amorphous In-Ga-Zn-O (In:Ga:Zn = 4:1:1), O atom (bonded to 4 In; to 3 In without the defect; 3.45 Å from the defect) at an O vacancy holding one H (charge -1; as H on metal; the missing O was bonded to 3 In; nearest metals In at 1.4 Å, In at 2.2 Å, In at 2.6 Å, In at 3.6 Å and Ga at 3.8 Å) / LAK on r²SCAN geometries (remark: such values missed their lab check; a learned potential made the glass; metals trap two of the electrons, and in HSE06 such forms are almost never as stable as charge +1; includes a lasting rearrangement of the glass) / ¹⁷O QCC (C_Q) 2.85 MHz
Si$_{28}$B$_{6}$P$_{4}$O$_{75}$ model of BPSG with three B and two P for every 14 Si, reaction P-O + HCl → P-Cl + H-O of one molecule with one P-O bond, at one 1.56 Å bond picked for a low transition state, with the attacked P bonded to 4 O, and the leaving O to 1 P and 1 Si at an angle of 134° to the bond / PBE0-D3(BJ) on r²SCAN+rVV10 geometries (remark: not checked against measurements; the glass is a bond-switching model) / relative energy ΔE of the reactant complex (free gas + empty glass = 0) 0.18 eV
Ni(tmeda) adsorbed on Ni/Si-terminated NiSi(010) (axes b < a < c), tmeda: tetramethylethylenediamine / rev-vdW-DF2 (remark: this method missed its lab check) / ΔE$_{form}$ (ref. Ni(s), CH$_{4}$(g), NH$_{3}$(g), H$_{2}$(g)) 3.47 eV
intermediate in the gas-phase formation of SnClI and AlClI$_{2}$ from SnCl$_{2}$ and AlI$_{3}$ via ligand exchange, singlet, with both the old and the new bonds / PBE0-D3(BJ)//ωB97X-D3(BJ) (remark: not checked against measurements) / relative enthalpy ΔH at 298 K (isolated reactants taken as zero) -128.2 kJ/mol
NiAl (Pm$\bar{3}$m, No. 221), vanadium replacing Al / r2SCAN (remark: not checked against measurements) / V impurity formation energy, referenced to bulk V and bulk Al 1.30 eV
amorphous oxide of In and Zn in the atomic ratio 1:3, O atom (of a hydroxyl; neighbours Zn at 1.91 Å (which has 4 O), In at 2.16 Å (5 O), In at 2.17 Å (6 O); H at 1.073 Å; 1.07 Å from the defect) at interstitial H (charge +1; as a hydroxyl; nearest metals Zn at 2.4 Å, Zn at 2.5 Å, In at 2.6 Å, In at 2.7 Å and In at 2.7 Å), 1 eV broadening, energy scale calibrated to ZnO's measured peak / r²SCAN with half a core hole (remark: such values missed their lab check; a learned potential made the glass) / X-ray absorption onset E$_{onset}$ at the O K edge (0.25 Mb criterion) 532.98 eV / spectral centroid E$_{c}$ of the oxygen K-edge absorption in the range 528 to 548 eV 540.39 eV / energy of the 1st of 2 peaks in the oxygen K-edge X-ray absorption spectrum 535.8 eV / O K-edge absorption peak energy (2nd of 2 peaks) 542.5 eV
rearranged form of bare monoclinic ZrO2(001), after adsorbing 11.2 HF per nm², removal of one surface atom as ZrF4(g), 1.07 nm² cell / r²SCAN+rVV10 (remark: not checked against measurements; a rebuilt layer, which a real surface needn't reach; an upper bound) / removal energy at the easiest site found, with any ligands taken from the surface 5.43 eV
amorphous In-Ga oxide (In:Ga = 1:1), O atom (bonded to 1 In and 2 Ga; 2.94 Å from the defect) at an O vacancy holding one H (charge -1; as H on metal; the missing O was bonded to 1 In and 2 Ga; nearest metals Ga at 1.7 Å, In at 2.0 Å, Ga at 3.0 Å, Ga at 3.5 Å and Ga at 3.5 Å) / r2SCAN (remark: not checked against measurements; a learned potential made the glass; it may ionize in a larger cell; metals trap two of the electrons, and in HSE06 such forms are almost never as stable as charge +1; includes a lasting rearrangement of the glass; without the cell's charged background, about 0.2 eV higher per unit of positive charge; with the core hole its sign may differ) / O 1s binding energy shift without final-state effects, relative to the O average in the defect-free film 0.19 eV / change in the atom's initial-state O 1s binding energy on introducing the defect 0.27 eV
amorphous In-Ga-Zn-O (In:Ga:Zn = 3:2:1), O atom (neighbours Ga at 1.83 Å (which has 4 O), In at 2.08 Å (5 O), In at 2.23 Å (6 O); 2.41 Å from the defect) at an O vacancy holding one H (charge -1; as H on metal; the missing O was bonded to 2 In and 2 Ga; nearest metals Ga at 1.7 Å, Ga at 1.9 Å, In at 2.9 Å, In at 3.4 Å and In at 3.4 Å) / LAK on r²SCAN geometries (remark: such values missed their lab check; a learned potential made the glass; it may ionize in a larger cell; metals trap two of the electrons, and in HSE06 such forms are almost never as stable as charge +1; includes a lasting rearrangement of the glass) / ¹⁷O QCC (C_Q) 5.20 MHz / asymmetry η$_{Q}$ of the quadrupole coupling tensor 0.33
a-Hf$_{2}$Si$_{2}$O$_{5}$N$_{2}$, one N2 molecule, at one cell's bottleneck, in a ring of 2 Hf, 4 Si, 2 N and 4 O atoms, centred 1.79 Å from the nearest atom of the undisturbed glass, closest contact N to O 2.28 Å / transition-state theory on r²SCAN+rVV10 (remark: not checked against measurements; a learned potential made the glass; for the intact gas, which may also react with the glass; uncertain by an order of magnitude or more; a real film may be far more permeable) / log10 of that cell's dilute-gas permeability in mol/(m s Pa) at 25 °C -61.6 / log10 of that cell's dilute-gas permeability in mol/(m s Pa) at 200 °C -44.7 / log10 of that cell's dilute-gas permeability in mol/(m s Pa) at 400 °C -36.1 / log10 of that cell's dilute-gas permeability in mol/(m s Pa) at 900 °C -27.2
α-quartz GeO2 (P3121), Hf on Ge's site next to a vacancy of Ge, charge -1, spin 1/2, about C1 symmetry / PBEsol on HSE06 geometries / total germanium spin population 0.00 electrons / total hafnium spin population 0.00 electrons / total oxygen spin population 1.00 electrons
MgAl2O4 spinel (Fd-3m), Si on O's site, in the growth that favours it most, with chemical potentials relative to the elements of 0 eV for Si and -5.61 eV for O / r²SCAN with HSE06 band edges (remark: not checked against measurements) / defect formation energy ΔH$_{D}$,q (q = +1, E$_{F}$ = E$_{V}$) 2.56 eV / defect formation energy ΔH$_{D}$,q (q = 0, E$_{F}$ = E$_{V}$) 7.14 eV / defect formation energy ΔH$_{D}$,q (q = -1, E$_{F}$ = E$_{V}$) 12.64 eV / defect formation energy ΔH$_{D}$,q (q = -2, E$_{F}$ = E$_{V}$) 18.67 eV
aqueous-phase H$_{3}$PO$_{4}$ attack cleaving the Sn–N linkage of the Sn(OH)$_{3}$-NHSn(OH)$_{3}$ cluster representing an oxidized tin nitride surface, 3 further explicit waters, etchant at 1 mol/L, a path on which the metal first binds the new group / ωB97M-V/C-PCM//B3LYP-D4 (remark: this method missed its lab check; rough, as its top isn't a saddle; the metal has fewer neighbors than in many solids, so may react far more easily than its film; the metal may hold too few waters; ωB97M-V's barriers on metals are below measured ones; forms with a further bridge, which can be much lower, were left out) / effective activation Gibbs energy at 25 °C (maximum rise above the lowest preceding minimum, reactants included) 69.2 kJ/mol / log10(k$_{Eyring}$/s⁻¹) per bond at 25 °C with 1 mol/L etchant 0.7
substitutional Si on an Al site with added H near the amorphous Al$_{2}$O$_{3}$/amorphous InGaZnO$_{4}$ interface, 0.9 Å into the amorphous Al2O3 from interface 1 / HSE06 (remark: one site in one model; the passivant doesn't stay bonded at the defect; binding against interstitial H probably comes from the glass's unlike sites, not an attraction; not checked against measurements) / E$_{b}$(H) referenced to H interstitial 5.2 Å inside a-Al$_{2}$O$_{3}$, bound > 0, E$_{F}$ = midgap of a-InGaZnO$_{4}$ 0.38 eV
amorphous InGaZnO4, O atom (bonded to 1 In and 3 Zn; 3.02 Å from the defect) at interstitial H (charge +1; as a hydroxyl; nearest metals Zn at 2.6 Å, In at 2.6 Å, Ga at 2.6 Å, In at 2.7 Å and Zn at 2.8 Å) / r2SCAN (remark: such values missed their lab check; a learned potential made the glass; includes a lasting rearrangement of the glass) / ¹⁷O QCC (C_Q) -2.46 MHz / asymmetry η$_{Q}$ of the quadrupole coupling tensor 0.21
HfZrO$_{4}$ (Pc, No. 7), S replacing O (S$_\text{O}$), on the O site with 2 Hf + 2 Zr neighbours at a mean 2.19 Å, net spin 0 μB at charge +4 and 1 μB at charge +3, in a metastable form at charge +3 / r2SCAN (remark: it has rearranged away from the named sites; one charge is never the lowest (negative U); the carrier changes its orbital on the way; one vibration describes it poorly; such barriers missed their lab check, and real ones can be far lower) / nonradiative electron capture barrier in the Marcus approximation, charge state +4 before capture 0.02 eV
(0001) face of AlN with three quarters of its outermost aluminum atoms bound to OH and the remainder to H$_{2}$O, surface O atom (bonded to H and Al; accepting an H bond from N, donating an H bond to O; level with the adsorbate-free surface's top heavy atom) beside reacted NH3 (turned into NH4 (with H from the slab, with no bond to the surface)), coverage 1.00 per nm² / r²SCAN ΔSCF on r²SCAN+rVV10 geometries (remark: its lab check passed, but had no case like this; the slab has an unscreened polarization field; the surface is metastable, as it has a lower form; the slab's own field lowers the top's lines by roughly 0.55 eV against the substrate's; other products may be lower) / O 1s core ionization energy (relative to the vacuum level of the surface with no adsorbate, calibrated using one experimental peak) 536.04 eV
α-cristobalite SiO2(101) with 4.9 single silanols per nm², reaction O-Ta(NtBu)(NEtMe)2* + H2O → O-Ta(NtBu)(NEtMe)(OH)* + HNEtMe (co-reactant's ligand exchange; following O-H* + Ta(NtBu)(NEtMe)3 → O-Ta(NtBu)(NEtMe)2* + HNEtMe; the grafted Ta is bonded to one O of the surface), 1.63 nm² cell / r²SCAN+rVV10 (remark: the reference surface relaxed to a lower form) / ΔE$_{ZPE}$ for the forward barrier from the adsorbed state -0.04 eV / zero-point vibrational energy (ZPVE) correction to the transition state energy with respect to the isolated reactants 0.08 eV / ΔZPE of adsorption prior to reaction 0.12 eV / zero-point energy correction to the reaction energy (separated reactants to separated products) 0.11 eV
intermediate 3 for the OH⁻-mediated scission of the Ge–Si bond in GeH$_{2}$F–SiH$_{3}$ (model cluster for SiGe) in water, 3 further explicit waters, etchant at 1 mol/L, associative path; at this point: with the bond broken and a new group on the center / ωB97M-V/SMD//B3LYP-D4 / intrinsic atomic orbital partial charge on the central germanium atom 1.20 e / IAO partial charge of the leaving silicon atom -0.29 e
diamond cubic Si (Fd-3m), As on Si's site next to Zn on Si's site, net spin 1 μB at charge 0 and 0 μB at charge -1 / HISS (remark: such values missed their lab check) / FWHM at 0 K of the luminescence from electron capture by a centre of charge 0 0.18 eV / emission linewidth at 0 K for hole capture by the -1 charge state 0.14 eV
Ti3SiC2 (P63/mmc), Sn migration by the vacancy mechanism, on Si's site, paired with a vacancy of Si / optB86b-vdW on r²SCAN geometries (remark: the same calculation in r2SCAN missed its lab check) / Q at fixed vacancy concentration 0.83 eV
an O vacancy near the interface of amorphous SiO2 on monolayer MoS2, 3.2 Å into the amorphous SiO2 from interface 2, at a site bonded to 2 Si / HSE06+D3(BJ) (remark: one site in one model; one charge is only metastable; this method missed its lab check) / Fermi level at the +1/0 charge-state crossover, relative to the monolayer MoS$_{2}$ VBM -1.00 eV / trap depth ε(+1/0) below the monolayer MoS$_{2}$ CBM 3.12 eV / thermodynamic charge-state transition energy (+1/0) measured from the valence band top of amorphous SiO$_{2}$ 1.75 eV / E$_{C}$ − E$_{t}$ (+1/0, a-SiO$_{2}$) 5.72 eV
ZrN (Fm-3m), Br migration by the interstitial mechanism, at rest Br takes a site of N and pushes that atom out / PBEsol on rescaled r²SCAN geometries (remark: not checked against measurements; the small cell strains the interstitial, raising its energy; the small cell strains the saddle, raising its energy) / migration barrier for 3D diffusion without ZPE correction 2.78 eV / 3D diffusion barrier with r2SCAN zero-point correction 2.77 eV
Zr (P6$_{3}$/mmc, No. 194), interstitial F atom (F$_\text{i}$), most stable site, F next to 6 Zr, F taken from HF with release of H2 / RPBE on rescaled r²SCAN geometries (remark: not checked against measurements) / E$_{sol}$ (no ZPE) -0.61 eV / E$_{sol}$ incl. r2SCAN ZPE -0.66 eV